First-principles data

| crystal | space group | method | Γ-point frequency of the computational cell's topmost phonon branch [cm-1] |
|---|---|---|---|
| SrMg2BiSb | Cmcm, orthorhombic | optB88-vdW | 311.2 |